First-principles data

1. Σ3 (111)[1-10] symmetric tilt CSL boundary in CsCl-type RuAl with Ru substituted by Ta, one segregated atom for every 0.62 nm² of boundary: PBEsol (remark: not checked against measurements; the fracture surfaces are metastable) Δ(2γ_int) per solute atom in the Rice-Wang model, solute in the as-cleaved position (negative = embrittling) -0.80 eV
2. indium at the (11-21)[1-100] symmetric tilt grain boundary in hcp ruthenium, one segregated atom for every 0.84 nm² of boundary: r2SCAN (remark: only its sign was checked against measurements; the host has moments that may be an artifact) Rice-Wang ΔW_sep per solute, most favorable free-surface site on either side of the fracture (< 0 embrittling) -2.44 eV, ΔW_sep (solute at its lowest-energy fracture-surface site) -0.47 J/m2
3. B at the Σ17 (530)[001] symmetric tilt grain boundary in bcc W, one solute atom per 0.88 nm²: r2SCAN (remark: only its sign was checked against measurements) Rice-Wang ΔW_sep per solute, most favorable free-surface site on either side of the fracture (< 0 embrittling) -0.05 eV, ΔW_sep (solute at its lowest-energy fracture-surface site) -0.01 J/m2
4. Hf at the Σ5 (001) twist grain boundary in fcc Rh, one solute atom per 0.72 nm²: r2SCAN (remark: only its sign was checked against measurements) Rice-Wang ΔW_sep per solute, most favorable free-surface site on either side of the fracture (< 0 embrittling) 0.06 eV, ΔW_sep (solute at its lowest-energy fracture-surface site) 0.01 J/m2
5. F at the coincidence interface of Ir(111) with N-terminated WC-type TaN(0001), one solute atom per 1.02 nm², matched at 16:13 surface cells, rotated by 13.9°, TaN strained by 2.7% and 2.7%: r2SCAN (remark: this method missed its lab check; an idealized interface, with no sites tried inside the TaN; the fracture surfaces are metastable; the host has moments that may be an artifact) Rice-Wang ΔW_sep per solute, solute retained on the cleaved TaN surface (< 0 embrittling) -4.20 eV, change in ideal work of separation per unit area on solute segregation, solute remaining on the TaN surface -0.66 J/m2
6. Nb at the coincidence-site-lattice interface Ru(0001)/bcc Ta(110), areal solute density 1/0.76 nm⁻², commensurate 6:5 surface cells, θ = 19.5°, ε(Ta) = 0.2%, -1.8%: r2SCAN (remark: this method missed its lab check; an idealized interface, with no sites tried inside the Ta; the conductor would break within itself first) ΔW_sep per solute atom (Rice-Wang), solute on the Ru fracture surface, negative for embrittlement -0.27 eV, solute-induced change in work of separation, with the solute on the Ru side after fracture -0.06 J/m2
7. interstitial carbon at the Σ3 (111)[1-10] symmetric tilt GB in NiAl (CsCl structure type), one segregated atom for every 0.57 nm² of boundary: PBEsol (remark: not checked against measurements; the fracture surfaces are metastable) Rice-Wang ΔW_sep per solute, most favorable free-surface site on either side of the fracture (< 0 embrittling) -0.67 eV
8. fcc Ir symmetric tilt Σ5 (310)/[001] GB with Sn solute, one segregated atom for every 0.94 nm² of boundary: PBEsol (remark: only its sign in r2SCAN was checked against measurements) Rice-Wang ΔW_sep per solute, most favorable free-surface site on either side of the fracture (< 0 embrittling) -2.01 eV
9. grain-boundary Ca in bcc Mo, S3 (112)[1-10] symmetric tilt boundary, one segregated atom for every 0.73 nm² of boundary: PBEsol (remark: only its sign in r2SCAN was checked against measurements) Rice-Wang ΔW_sep per solute, most favorable free-surface site on either side of the fracture (< 0 embrittling) -3.90 eV
10. Cu at a Mo site of the coincidence interface joining the (110) face of tetragonal MoSi2 to the (0001) face of β-Si3N4, one solute atom per 0.53 nm², with Si3N4 strained 3.1% and 2.8% to fit a 3:1 surface-cell match at 29.9° rotation: r2SCAN (remark: this method missed its lab check; an idealized interface, with no sites tried inside the Si3N4; the fracture surfaces are metastable) Rice-Wang ΔW_sep per solute, solute retained on the cleaved MoSi2 surface (< 0 embrittling) 0.46 eV, change in ideal work of separation per unit area on solute segregation, solute remaining on the MoSi2 surface 0.14 J/m2
11. P at the coincidence interface of Ru(0001) with N-terminated WC-type TaN(0001), one solute atom per 1.01 nm², matched at 16:13 surface cells, rotated by 13.9°, TaN strained by 2.2% and 2.2%: PBEsol (remark: the same calculation in r2SCAN missed its lab check; an idealized interface, with no sites tried inside the TaN; the fracture surfaces are metastable) Rice-Wang ΔW_sep per solute, solute retained on the cleaved TaN surface (< 0 embrittling) -0.69 eV
12. P on the Cu site at the CSL interface between Al-terminated θ-CuAl2(001) and N-terminated TaN(0001) in the WC structure, one solute atom per 1.08 nm², with TaN strained 0.1% and -3.7% to fit a 3:15 surface-cell match at 15° rotation: r2SCAN (remark: this method missed its lab check; an idealized interface, with no sites tried inside the TaN; the conductor would break within itself first; the fracture surfaces are metastable) Rice-Wang ΔW_sep per solute, solute retained on the cleaved CuAl2 surface (< 0 embrittling) -1.22 eV, change in ideal work of separation per unit area on solute segregation, solute remaining on the CuAl2 surface -0.18 J/m2
13. Cu substituting for Co at the coincidence interface of Si-terminated CoSi2(111) with Ru(0001), one solute atom per 0.86 nm², matched at 7:13 surface cells, rotated by 5.2°, Ru strained by 2% and 2%: r2SCAN (remark: this method missed its lab check; an idealized interface, with no sites tried inside the Ru; the conductor would break within itself first) Rice-Wang ΔW_sep per solute, solute retained on the cleaved CoSi2 surface (< 0 embrittling) -0.35 eV, change in ideal work of separation per unit area on solute segregation, solute remaining on the CoSi2 surface -0.07 J/m2
14. tungsten segregated at the Ir(111)∥TiN(001) coincidence interface, one solute atom per 1.02 nm², with TiN strained 3.6% and 0.3% to fit a 16:11 surface-cell match at 4.3° rotation: PBEsol (remark: the same calculation in r2SCAN missed its lab check; an idealized interface, with no sites tried inside the TiN) Rice-Wang ΔW_sep per solute, solute retained on the cleaved TiN surface (< 0 embrittling) 6.66 eV
15. Mg substituting for Ni at the Σ5 (310)[001] symmetric tilt grain boundary in fluorite NiSi2, one solute atom per 0.92 nm²: RPBE (remark: not checked against measurements; may depend strongly on the coverage; the fracture surfaces are metastable; the cut leaves faces that lie above the crystal's plain ones) Δ(2γ_int) per solute atom in the Rice-Wang model, solute in the as-cleaved position (negative = embrittling) -0.63 eV
16. H at the coincidence interface of Ru(0001) with O-terminated α-quartz SiO2(0001), one solute atom per 0.82 nm², matched at 13:4 surface cells, rotated by 13.9°, SiO2 strained by -0.9% and -0.9%: RPBE (remark: the same calculation in r2SCAN missed its lab check; an idealized interface, with no sites tried inside the SiO2; includes a shift of the silica, which depends on the coverage; the fracture surfaces are metastable; the bare oxygen-rich face may have a lower form) ΔW_sep per solute atom (Rice-Wang), solute on the Ru fracture surface, negative for embrittlement 0.32 eV
17. Zr at the Σ7(111) twist GB in fcc Cu, one segregated atom for every 1.16 nm² of boundary: PBEsol (remark: only its sign in r2SCAN was checked against measurements) Rice-Wang ΔW_sep per solute, most favorable free-surface site on either side of the fracture (< 0 embrittling) 0.24 eV
18. Ti on the Al site at the CSL interface between Al-terminated θ-CuAl2(001) and O-terminated α-quartz SiO2(0001), one solute atom per 1.08 nm², with SiO2 strained 3.5% and -0.4% to fit a 3:5 surface-cell match at 15° rotation: r2SCAN (remark: this method missed its lab check; an idealized interface, with no sites tried inside the SiO2; the partner has distorted; the conductor would break within itself first; the fracture surfaces are metastable; the bare oxygen-rich face may have a lower form) Rice-Wang ΔW_sep per solute, solute retained on the cleaved CuAl2 surface (< 0 embrittling) 0.09 eV, change in ideal work of separation per unit area on solute segregation, solute remaining on the CuAl2 surface 0.01 J/m2
19. Ta substituting for Al at the coincidence interface of RuAl(110) with Ti-terminated TiN(111), one solute atom per 1.64 nm², with TiN strained 1.7% and -1.2% to fit a 13:21 surface-cell match at 11.3° rotation: r2SCAN (remark: this method missed its lab check; an idealized interface, with no sites tried inside the TiN; the conductor would break within itself first) Rice-Wang ΔW_sep per solute, solute retained on the cleaved RuAl surface (< 0 embrittling) -0.16 eV, change in ideal work of separation per unit area on solute segregation, solute remaining on the RuAl surface -0.02 J/m2
20. Ru on Ni sites at the coincidence-matched interface of bilayer graphene with NiAl(110), a single solute atom per 1.04 nm², 9:20 in-plane cell ratio, misoriented by 30°, graphene strained 0.8%/-1.2%: RPBE+D4 (remark: the same calculation in r2SCAN missed its lab check; an idealized interface, with no sites tried inside the graphene) Rice-Wang ΔW_sep per solute, solute retained on the cleaved NiAl surface (< 0 embrittling) 0.02 eV
21. N at the Σ5 (210)[001] symmetric tilt grain boundary in fcc Ag, one solute atom per 0.75 nm²: PBEsol (remark: only its sign in r2SCAN was checked against measurements) Rice-Wang ΔW_sep per solute, most favorable free-surface site on either side of the fracture (< 0 embrittling) -0.20 eV
22. O interstitial segregant at the (114)[1-10] symmetrical tilt grain boundary in C11b-type MoSi2, one segregated atom for every 0.81 nm² of boundary: RPBE (remark: not checked against measurements; the fracture surfaces are metastable) Δ(2γ_int) per solute atom in the Rice-Wang model, solute in the as-cleaved position (negative = embrittling) -1.80 eV
23. In occupying Cu sites at the (211) twin boundary of θ-CuAl2, one segregated atom for every 0.74 nm² of boundary: RPBE (remark: not checked against measurements; a lower, rearranged form isn't counted) Rice-Wang ΔW_sep per solute, most favorable free-surface site on either side of the fracture (< 0 embrittling) -1.66 eV
24. substitutional W on Al sites at the Al3Sc(111)/TaN(0001) interface (WC-type TaN, N-terminated), one solute atom per 0.87 nm², with TaN strained -1.6% and -1.6% to fit a 1:4 surface-cell match at 0° rotation: RPBE (remark: the same calculation in r2SCAN missed its lab check; an idealized interface, with no sites tried inside the TaN; a lower, rearranged form isn't counted; the conductor would break within itself first; the fracture surfaces are metastable) Rice-Wang ΔW_sep per solute, solute retained on the cleaved Al3Sc surface (< 0 embrittling) 0.39 eV
25. ruthenium substituting for cobalt at the Σ5 (310)[001] symmetric tilt grain boundary in fluorite CoSi2, one segregated atom for every 0.89 nm² of boundary: PBEsol (remark: not checked against measurements; the fracture surfaces are metastable) Δ(2γ_int) per solute atom in the Rice-Wang model, solute in the as-cleaved position (negative = embrittling) 0.16 eV
26. P at the coincidence interface of Cu(111) with Ti(0001), one solute atom per 0.66 nm², matched at 4:3 surface cells, rotated by 30°, Ti strained by -0.6% and -0.6%: RPBE (remark: the same calculation in r2SCAN missed its lab check; an idealized interface, with no sites tried inside the Ti; the conductor would break within itself first) ΔW_sep per solute atom (Rice-Wang), solute on the Ti fracture surface, negative for embrittlement -1.56 eV